Computed values

| Compound | Symmetry | Theory | Bulk modulus B [GPa] |
|---|---|---|---|
| PbSSeSn | P2/m | GAM | 42 |
| CaPbScIn | F-43m | PET-OMAD-S (machine-learned potential) | 48 |
| SnSi3Ge3C | Cm | PET-OMAD-S (machine-learned potential) | 86 |
| Al2Co3V | P4/mmm | PBEsol | 197 |